## AlB₄P₅ in Cm
PBEsol results
mass per unit volume: 2.860 g/cm³
mean distance to the closest neighbouring atom: 2.003 Å
unit cell dimension a: 11.02 Å
b: 3.298 Å
lattice parameter c: 8.201 Å
β angle of the conventional unit cell: 118.7 degrees

## W₂SnO₈ in Cmmm
PW91 results
ΔEf: -1.82 eV atom⁻¹

## Ag₂S (disilver sulfide) in Cmcm, +1.5% uniaxial strain along [100]
PBEsol results
longest center-to-vertex distance in the Ag coordination polyhedron: 2.644 Å
⟨ε⊥⟩: -1.135 %

## PtPdSi2 in P21/m, -2% biaxial strain in the (001) plane
r²SCAN+rVV10 results
density of electronic states g(E) within roughly 0.2 eV on either side of the Fermi level: 0.230 states/eV per atom

## TiPb₂SiO₆ in P4/mmm
PBEsol results
harmonic average of the effective mass of holes over crystal directions: 0.382 m₀
shear modulus (VRH average): 111.6 GPa
polycrystalline Young's modulus (Hill): 281.6 GPa
νH: 0.262
polycrystalline longitudinal sound velocity: 6.301 km s⁻¹

## ordered Sn₀.₃₇₅Si₀.₁₂₅Ge₀.₅ in P3m1, +1% biaxial strain in the (0001) plane
PET-MAD-S 1.6 (machine-learned potential) results
ΔE vs. the undeformed cell: 1.928 meV atom⁻¹
average in-plane stress (σxx + σyy)/2 (tensile > 0): 1.123 GPa

## ordered Cd₀.₅Mg₀.₅Te in R3m
PBEsol results
computed minimum direct energy gap: 1.276 eV

## Hg₂Au₂Ca₃Sr₃ in Amm2, +1% biaxial strain in the (001) plane
PET-OMAD-S (machine-learned potential) results
average volume per atom: 30.6 Å3/atom

## Cs2AgBiBr6 in Fm-3m
PBEsol results
average volume per atom: 35.0 Å3/atom

## NiPtFeCr in Pmm2, +1.5% biaxial strain in the (100) plane
MACE-MPA-0 (machine-learned potential) results
ΔE vs. the undeformed cell: 5.764 meV atom⁻¹
average in-plane stress (σxx + σyy)/2 (tensile > 0): 4.732 GPa

## Ti3AlGe in Pm-3m
r²SCAN+SOC results
density of electronic states g(E) within roughly 0.2 eV on either side of the Fermi level: 0.883 states/eV per atom

## MgAg2In in Fm-3m
PBE results
density of electronic states g(E) within roughly 0.2 eV on either side of the Fermi level: 0.208 states/eV per atom
average Fermi velocity: 14.02 10⁵ m/s

## Pt₃Sb₂Se₂ in I2₁3
PBE results
average volume per atom: 21.7 Å3/atom

## ZnSnO₃ (zinc tin trioxide) in R3c
LDA results
average volume per atom: 11.1 Å3/atom

## Cu₂Mn in Pnma, +1.5% uniaxial strain along [100]
SevenNet-0 (machine-learned potential) results
remark: doubtful: it relaxed to a cell whose proportions differ from the given one's by over 8%
ΔE vs. the undeformed cell: 0.742 meV atom⁻¹
uniaxial stress (tension positive): 1.228 GPa

## Ni8GeSi7 in Pm
PBEsol results
ΔEf: -0.56 eV atom⁻¹